With DFT-HSE06, we obtain for Fr2CsAuF6 in Fm-3m a DOS near EF (about ±0.2 eV) of 0.965 states/eV per atom.